hybrid DFT (HSE06) run on CaFe₃Si₂O₈(OH) (#14) finished: computed VBM–CBM gap = 1.7 eV
hybrid DFT (HSE06) run on FrPbCl₃ (#127) finished: computed VBM–CBM gap = 2.9 eV
hybrid DFT (HSE06) run on Ni(O₂)₂F₂ (#29) finished: computed VBM–CBM gap = 3.1 eV
hybrid DFT (HSE06) run on SrGa₂As₂ (#10) finished: computed VBM–CBM gap = 0.8 eV
hybrid DFT (HSE06) run on Bi₂HgO₄ (#12) finished: computed VBM–CBM gap = 3.0 eV
DFT (r2SCAN) run on LiF₃ (#166) finished: computed VBM–CBM gap = 2.5 eV
r²SCAN+rVV10 run on RaSn₃Br₈ (#166) finished: computed VBM–CBM gap = 2.1 eV
hybrid DFT (HSE06) run on K4NaF5 (R-3m) finished: computed VBM–CBM gap = 8.2 eV
hybrid DFT (HSE06) run on Ga₂HfF₆ (#136) finished: computed VBM–CBM gap = 4.8 eV
hybrid DFT (HSE06) run on C₁₅H₁₃N₃O₂S (#2) finished: computed VBM–CBM gap = 2.3 eV
hybrid DFT (HSE06) run on PrIn₂Cl₅ (#62) (remark: 4f levels left out) finished: computed VBM–CBM gap = 3.2 eV
hybrid DFT (HSE06) run on MoFeGe (F-43m) finished: computed VBM–CBM gap = 0.6 eV
hybrid DFT (HSE06) run on Fr₅OsO₆ (#12) finished: computed VBM–CBM gap = 1.2 eV
hybrid DFT (HSE06) run on PdIrSbO₆ (#163) finished: computed VBM–CBM gap = 0.0 eV
hybrid DFT (HSE06) run on Ca₂SiS₄ (#4) finished: computed VBM–CBM gap = 4.0 eV
hybrid DFT (HSE06) run on Rb2LaPuTe4 (P2/m) finished: computed VBM–CBM gap = 1.7 eV